Computed values

rhombohedral SrRh2Ir (R-3m, #166) by r2SCAN → magnitude of the Ir spin magnetic moment with spin-orbit coupling 0.00 μ_B, net spin moment with SOC 0.00 μB per formula unit
W2Rh9Ga (P4/mmm) by r2SCAN → color coordinate L* 86, CIE a* -3, CIELAB yellow-blue coordinate b* -3, C* (CIELAB color) 4
tetragonal TaNb2Ge (I-4, #82) by r2SCAN → volume-normalised absorption cross-section of a small spherical particle in water over 400–700 nm 12 μm²/μm³, volume-normalised absorption cross-section of a small spherical particle in water over 700–1350 nm 4.1 μm²/μm³
orthorhombic Sr3Au2Zn (Pnma, #62) by r2SCAN → average Sr Bader charge 1.29 e, average Au Bader charge -1.73 e, average Zn Bader charge -0.42 e
monoclinic ordered NaSe0.5S1.5 (P2_1/c, #14) by r2SCAN → principal component of the electric field gradient at the selenium site -27.8 ×10²¹ V/m², η_Q(Se) 0.05
tetragonal Ta2Co (I4/mcm, #140) by r2SCAN → imaginary part of the interband dielectric function at 3 eV 20, imaginary part of the interband dielectric function at 5 eV 12
rhombohedral Y2SbTe (R3m, #160) by r²SCAN+rVV10 → first-neighbor distance r(Y–Sb) 3.00 angstrom, first-neighbor distance r(Y–Te) 3.17 angstrom
CsHSO4 (P21/c) by r²SCAN shifted to the HSE06 gap → refractive index at 589 nm in a direction 49° from the a axis 1.53, refractive index n_b at 589 nm 1.55, refractive index (589 nm, 29° from c) 1.56
hexagonal ScHf2Zn6 (P6/mmm, #191) by r2SCAN → compression modulus 110 GPa
monoclinic BaCuUS4 (P2_1/m, #11) by r2SCAN → formation energy per atom -1.6 eV/atom
Sr2RhPdAl4 (Amm2) by r2SCAN → C44 25.8 GPa, C55 28.0 GPa, C66 58.9 GPa
rhombohedral Zr2Co15Ni2 (R-3m, #166) by r2SCAN → Zr 4d partial density of states at the Fermi level per eV per Zr atom 0.61, Co 3d partial density of states at the Fermi level per eV per Co atom 0.71, Ni 3d partial density of states at the Fermi level per eV per Ni atom 0.62
orthorhombic Hf4AuZn3 (Pmm2, #25) by r2SCAN → atomic volume 18 Å³/atom
orthorhombic Ni2CuGa (Pmmn, #59) by r2SCAN → ω_p 5.86 eV, RMS Fermi velocity 5.99 ×10⁵ m/s, figure of merit ρ_0λ 8.85 ×10⁻¹⁶ Ω m², minimum plasma frequency 5.02 eV, largest intraband plasma frequency 6.38 eV, best-axis ρλ 7.16 ×10⁻¹⁶ Ω m²
monoclinic K3Ba2UO6 (C2/m, #12) by r²SCAN+U → site-projected magnetic moment of U 0.91 μ_B
trigonal AgMgCrCl6 (P-31c, #163) by r²SCAN+U → valence-band effective DOS at 300 K 2.1e+20 cm^-3, separation of the two highest valence bands in the VBM spin channel 0.00 eV, energy separation between the spin-up and spin-down valence-band maxima 0.03 eV